Calculated properties

Compound; Symmetry; Case; Method; Remark; Compression modulus [GPa]; experiment
tetragonal ZnCu2CrN; P4/mmm, no. 123; -; r2SCAN meta-GGA; doubtful; 138; -
rhombohedral CdRh3La2; R-3m, no. 166; -; r2SCAN meta-GGA; -; 108; -
tetragonal Pb3PdSr; I4mm, no. 107; -; PET-OMat-S (machine-learned potential); -; 43; -
rhombohedral Ga5Pt2; R-3m, no. 166; -; r2SCAN meta-GGA; -; 101; -
tetragonal CoFe2LaC; P4/mmm, no. 123; -; GGA-PBEsol; -; 184; -
orthorhombic CoCaGe; Pnma, no. 62; at p = 6 GPa; HSE06 hybrid DFT; -; 115; -
cubic Ga2Ti6Se; Fm-3m, no. 225; -; GGA-PBEsol; -; 113; -
triclinic SnPTe3; P-1, no. 2; -; PET-OMAD-S (machine-learned potential); -; 26; -
orthorhombic Pd4Pt2Cu2Co; Imm2, no. 44; -; PET-OMat-S (machine-learned potential); -; 173; -
monoclinic Bi2Sr2O7; C2/m, no. 12; -; GGA-PBEsol; -; 67; -
cubic CdRuBa2O6; Fm-3m, no. 225; -; GGA-PBEsol; -; 131; -
NbV2Sb; Ama2; -; r2SCAN meta-GGA; -; 181; -
monoclinic CaO6Br2; C2/c, no. 15; -; r2SCAN meta-GGA; -; 36; -
rhombohedral SiSb; R3m, no. 160; -; rVV10; -; 31; -
tetragonal MgHg2STe2; I-4m2, no. 119; -; GGA-PBEsol; -; 44; -
trigonal InZnRbCl6; P312, no. 149; -; r2SCAN meta-GGA; -; 20; -
rhombohedral Ca2LiNaI6; R3, no. 146; -; PET-OMat-S (machine-learned potential); -; 16; -
tetragonal AgAu3; I4/mmm, no. 139; -; GGA-PBEsol; -; 161; -
monoclinic Sc4AsSe4; C2/m, no. 12; -; GGA-PBEsol; -; 65; -
triclinic InAl3La4O12; P-1, no. 2; -; MACE-MPA-0 (machine-learned potential); -; 171; -
trigonal RhBaO6Br; P312, no. 149; -; r2SCAN meta-GGA; -; 102; -
Nb3Ru6AlNi2; Immm; -; MACE-MPA-0 (machine-learned potential); -; 249; -
tetragonal VHgC4N4S4; I-4, no. 82; -; MACE-MPA-0 (machine-learned potential); doubtful: it relaxed to a cell whose proportions differ from the given one's by over 8%; 17; -
tetragonal AlZn7Eu2; P-4m2, no. 115; -; SevenNet-0 (machine-learned potential); -; 52; -
Hf3Se2Te4; P-3m1; -; rVV10; -; 31; -
CuCd2AlTe4; I-42m; -; r2SCAN meta-GGA; -; 47; -
monoclinic Zn4HgSeTe4; Cm, no. 8; -; Stillinger-Weber (force field); -; 57; -
cubic VLiNa2H6; Fm-3m, no. 225; -; PET-OMat-S (machine-learned potential); -; 35; -
tetragonal SnRb2H5F; I4mm, no. 107; -; AM05; -; 14; -
U; Cmcm; -; PBEsol+SOC; -; 164; bulk modulus = 117 GPa (polycrystal, 298 K, β-treated)
monoclinic Cu5NiMo; Cm, no. 8; -; PET-OMat-S (machine-learned potential); -; 168; -
rhombohedral Ga3IrZr2; R-3m, no. 166; -; PET-OMat-S (machine-learned potential); -; 137; -